Calculated properties

## Ti2S (P63/mmc, no. 194)
PET-MAD-S 1.6 (machine-learned potential) results
polycrystalline shear modulus in the Voigt-Reuss-Hill approximation: 74.13 GPa
Young's modulus (Voigt–Reuss–Hill average): 185.8 GPa
elastic stiffness constant C11: 199.6 GPa
elastic stiffness constant C12: 66.11 GPa
elastic stiffness constant C13: 89.39 GPa
elastic stiffness constant C33: 252.2 GPa

## Fr4CdP2 (R-3m, no. 166)
PBEsol results
polycrystalline shear modulus in the Voigt-Reuss-Hill approximation: 6.10 GPa
Young's modulus (Voigt–Reuss–Hill average): 15.95 GPa
elastic stiffness constant C11: 23.23 GPa
elastic stiffness constant C12: 9.55 GPa
elastic stiffness constant C13: 6.90 GPa

## Co5Pt2Ni (R3m)
PET-OMat-S (machine-learned potential) results
polycrystalline shear modulus in the Voigt-Reuss-Hill approximation: 100.6 GPa
Young's modulus (Voigt–Reuss–Hill average): 260.0 GPa
elastic stiffness constant C11: 386.3 GPa
elastic stiffness constant C12: 148.0 GPa
elastic stiffness constant C13: 112.0 GPa
elastic stiffness constant C33: 364.8 GPa

## AgScSeS (R3m)
PET-OMAD-S (machine-learned potential) results
polycrystalline shear modulus in the Voigt-Reuss-Hill approximation: 11.49 GPa
Young's modulus (Voigt–Reuss–Hill average): 32.86 GPa
elastic stiffness constant C11: 127.5 GPa
elastic stiffness constant C12: 52.62 GPa
elastic stiffness constant C13: 64.32 GPa
elastic stiffness constant C33: 96.67 GPa

## InGa3Al3As7 (R3m), on the lattice of InGa3Al3P7
PBEsol results
polycrystalline shear modulus in the Voigt-Reuss-Hill approximation: 38.19 GPa
Young's modulus (Voigt–Reuss–Hill average): 102.6 GPa
elastic stiffness constant C11: 168.5 GPa
elastic stiffness constant C12: 82.38 GPa
elastic stiffness constant C13: 74.16 GPa

## ZnMg5Se4Te2 (P3m1, no. 156)
PBEsol results
polycrystalline shear modulus in the Voigt-Reuss-Hill approximation: 14.38 GPa
Young's modulus (Voigt–Reuss–Hill average): 38.99 GPa
elastic stiffness constant C11: 64.57 GPa
elastic stiffness constant C12: 36.12 GPa
elastic stiffness constant C13: 32.13 GPa

## CaPt2ZnGa (P4/nmm, no. 129)
PET-OMat-S (machine-learned potential) results
polycrystalline shear modulus in the Voigt-Reuss-Hill approximation: 28.87 GPa
Young's modulus (Voigt–Reuss–Hill average): 79.07 GPa
elastic stiffness constant C11: 122.2 GPa
elastic stiffness constant C12: 78.68 GPa
elastic stiffness constant C13: 92.04 GPa
elastic stiffness constant C33: 152.5 GPa

## C2H7N3S2 (P-1, no. 2)
rVV10 results
polycrystalline shear modulus in the Voigt-Reuss-Hill approximation: 10.61 GPa
Young's modulus (Voigt–Reuss–Hill average): 27.71 GPa
νH: 0.306

## Y4CoRhPd (P2/m)
SevenNet-l3i5 (machine-learned potential) results
polycrystalline shear modulus in the Voigt-Reuss-Hill approximation: 17.25 GPa
Young's modulus (Voigt–Reuss–Hill average): 47.78 GPa
νH: 0.385
speed of sound (longitudinal, polycrystalline): 3.808 km s⁻¹
transverse wave speed cT in a polycrystalline solid: 1.647 km s⁻¹
elastic Debye temperature θD: 194.0 K

## Y4SnPTe2 (P2/m)
SevenNet-0 (machine-learned potential) results
polycrystalline shear modulus in the Voigt-Reuss-Hill approximation: 26.37 GPa
Young's modulus (Voigt–Reuss–Hill average): 69.41 GPa
νH: 0.316
speed of sound (longitudinal, polycrystalline): 4.175 km s⁻¹
transverse wave speed cT in a polycrystalline solid: 2.165 km s⁻¹
elastic Debye temperature θD: 237.4 K

## W2NiAl3 (R-3m, no. 166)
EAM (force field) results
remark: doubtful: it relaxed to a cell whose proportions differ from the given one's by over 8%
polycrystalline shear modulus in the Voigt-Reuss-Hill approximation: 59.46 GPa
Young's modulus (Voigt–Reuss–Hill average): 160.4 GPa
elastic stiffness constant C11: 252.8 GPa
elastic stiffness constant C12: 137.0 GPa
elastic stiffness constant C13: 134.2 GPa
elastic stiffness constant C33: 272.4 GPa

## Mo2Sb3 (R-3c, no. 167)
MACE-MPA-0 (machine-learned potential) results
polycrystalline shear modulus in the Voigt-Reuss-Hill approximation: 28.68 GPa
Young's modulus (Voigt–Reuss–Hill average): 78.35 GPa
elastic stiffness constant C11: 99.20 GPa
elastic stiffness constant C12: 82.19 GPa
elastic stiffness constant C13: 103.3 GPa
elastic stiffness constant C33: 180.3 GPa

## BaMg6Ag4 (P-6m2)
MACE-MPA-0 (machine-learned potential) results
polycrystalline shear modulus in the Voigt-Reuss-Hill approximation: 19.38 GPa
Young's modulus (Voigt–Reuss–Hill average): 49.96 GPa
elastic stiffness constant C11: 63.17 GPa
elastic stiffness constant C12: 28.66 GPa
elastic stiffness constant C13: 28.14 GPa
elastic stiffness constant C33: 59.08 GPa

## BaAu5Zn (I-4m2, no. 119)
MACE-MPA-0 (machine-learned potential) results
polycrystalline shear modulus in the Voigt-Reuss-Hill approximation: 14.43 GPa
Young's modulus (Voigt–Reuss–Hill average): 40.89 GPa
elastic stiffness constant C11: 95.46 GPa
elastic stiffness constant C12: 90.93 GPa
elastic stiffness constant C13: 56.30 GPa
elastic stiffness constant C33: 142.2 GPa

## Na2HfF6 (Immm)
SevenNet-l3i5 (machine-learned potential) results
polycrystalline shear modulus in the Voigt-Reuss-Hill approximation: 26.86 GPa
Young's modulus (Voigt–Reuss–Hill average): 68.05 GPa
νH: 0.267
speed of sound (longitudinal, polycrystalline): 4.161 km s⁻¹
transverse wave speed cT in a polycrystalline solid: 2.346 km s⁻¹
elastic Debye temperature θD: 332.2 K

## Pb4SSe2Te (R3m, no. 160)
PET-MAD-S 1.6 (machine-learned potential) results
polycrystalline shear modulus in the Voigt-Reuss-Hill approximation: 22.98 GPa
Young's modulus (Voigt–Reuss–Hill average): 59.27 GPa
elastic stiffness constant C11: 76.04 GPa
elastic stiffness constant C12: 26.72 GPa
elastic stiffness constant C13: 37.96 GPa
elastic stiffness constant C33: 64.97 GPa